InBN$_2$ (P-4m2, tetragonal) (pressurized to 3 GPa) was studied in PBEsol (remark: doubtful), where its ε(0) equals 17.3.

Within r2SCAN, NaBaBO3 (C2/m) is found to have an ε(0) of 9.9.

Within AM05, pyrite-type SiO2 (Pa-3) (at 3 GPa) is found to have an ε(0) of 14.2. As measured, SiO2 (amorphous, vitreous silica) at ambient pressure has a static permittivity of 3.8 (293 K).

Sr$_6$Te$_2$S$_3$Se (C2, monoclinic) was studied in r2SCAN, where its ε(0) equals 12.0.

Rb2SeBr4I2 (C2/m) was studied in r2SCAN, where its ε(0) equals 9.2.

Within PBEsol, SrHN (Cmcm) (remark: doubtful) is found to have an ε(0) of 12.7.

NaScCu2Cl6 (R-3) was studied in PBEsol, where its ε(0) equals 8.8.

Sr$_4$O$_2$IBr$_3$ (Cm, monoclinic) was studied in r2SCAN, where its ε(0) equals 10.2.

Within r2SCAN, LiAg2La3O6 (C2/m) is found to have an ε(0) of 12.5.

BaCaIn2Al2Te8 (#89) (-3% biaxial strain in the (001) plane) was studied in r2SCAN (remark: doubtful), where its ε(0) equals 11.8.

Within PBEsol, Ir4Sb4TeSe3 (R3) is found to have an ε(0) of 25.1.

Within PBEsol, NaLiMg$_2$B$_2$N$_4$ (C222, orthorhombic) is found to have an ε(0) of 5.5.

CaMg$_5$Se$_6$ (C2/m, monoclinic) was studied in r2SCAN, where its ε(0) equals 17.6.

Mg$_2$Zn$_2$S$_3$Se (P3m1, trigonal) was studied in r2SCAN, where its ε(0) equals 7.7.

Within r2SCAN, Sc$_2$CdO$_4$ (R3m, rhombohedral) is found to have an ε(0) of 19.1.

Within PBEsol, B$_6$As$_5$N (P31m, trigonal) is found to have an ε(0) of 10.3.

RuAsP (Pmn2$_1$, orthorhombic) was studied in PBEsol (remark: doubtful), where its ε(0) equals 33.9.

GaNbF$_6$ (Fm-3m, cubic) was studied in PBEsol, where its ε(0) equals 10.7.

Within PBEsol, LaCuSnS$_3$ (P2$_1$/m, monoclinic) (-2% biaxial strain parallel to (001)) is found to have an ε(0) of 28.5.

Within PBEsol, Mg4BiAsN6 (Cm) (on the lattice of Mg4BiSbN6) (remark: doubtful) is found to have an ε(0) of 11.6.

Within r2SCAN, α-quartz germanium(IV) oxide (P3$_1$21, trigonal) (uniaxial [1-100] strain of +0.8%) is found to have an ε(0) of 5.9. As measured, unstrained GeO2 (phase not stated) has a static permittivity of 7.44 (in the basal plane, 298 K, infrared).

Within r2SCAN, LiHgBiF$_6$ (P3, trigonal) (uniaxial [0001] strain of -0.5%) is found to have an ε(0) of 33.2.

Within r2SCAN+D3(BJ)-ATM, LiBSe2 (I-42d) is found to have an ε(0) of 7.8.

K2Cu2SSe (Amm2) was studied in r2SCAN, where its ε(0) equals 7.7.

Within r2SCAN, Rb$_2$ThAu$_2$S$_4$ (C2/m, monoclinic) (remark: doubtful) is found to have an ε(0) of 12.7.

rutile tin(IV) oxide (P4$_2$/mnm, tetragonal) was studied in PBEsol (remark: doubtful), where its ε(0) equals 12.5. Measurements on SnO2 (P42/mnm) find a static permittivity of 14 (cassiterite, natural mineral grains).

Mg2STe (R3m) (+4.5% shear strain between [1-100] and [0001]) was studied in r2SCAN, where its ε(0) equals 7.2.

zinc monoselenide (P3m1, trigonal) (+2% biaxial strain parallel to (0001)) was studied in r2SCAN, where its ε(0) equals 9.8. Measurements on unstrained ZnSe (F-43m) find a static permittivity of 9.2 (300 K).

In$_2$ZrF$_6$ (C2/m, monoclinic) (uniaxial [100] strain of +1%) was studied in r2SCAN (remark: doubtful: the cell may not be fully relaxed), where its ε(0) equals 22.6.

Zr$_3$GeO$_8$ (Pmmm, orthorhombic) was studied in r2SCAN+D3(BJ), where its ε(0) equals 33.0.

Within r2SCAN, Sr2Sc2O2S3 (C2/m) is found to have an ε(0) of 15.1.

Cs$_2$SCl$_4$IBr (I4mm, tetragonal) was studied in PBEsol, where its ε(0) equals 9.4.